Cs₂HfTiBr₆ (P3̄m1, No. 164) / DFT (PBEsol) (remark: doubtful: the cell and its end members may not have kept one structure) / enthalpy of mixing ΔH_mix from the P63/mmc end members CsTiBr₃ and CsHfBr₃ -11.29 meV atom⁻¹